DFT results

With HSE06 ΔSCF on r2SCAN+rVV10 geometries, we obtain for a surface Hf atom (bonded to 5 O, and to S of the adsorbate; 1.7 Å below the adsorbate-free surface's top heavy atom) beside reacted H2S (split into SH (on Hf) and H (on O)) on pristine am-HfO₂ surface (0.84 nm⁻² coverage) (remark: its lab check passed, but had no case like this; one small patch, and a learned potential made the glass; other products may be lower; less sure for a transition metal in a compound) a Hf 4f7/2 BE shift from the substrate signal of 0.00 eV.